Simulation summary

RbLiY2O4 [P2/m] (element: Li, temperature: 600, vacancies: 2) was studied in PET-MAD, by classical dynamics, where its log10 of the Li tracer diffusion coefficient (or its upper bound) at 600 K with 2% Li vacancies, from MD with a universal interatomic potential equals -5.51 cm²/s, its log σ_ion (or upper bound) for Li from uMLIP MD at T = 600 K and 2% Li-site vacancy concentration equals -0.97 S/cm and its Arrhenius barrier E_act for Li diffusion at a vacancy fraction of 2% on Li sites, by MD with a universal ML force field equals 0.30 eV.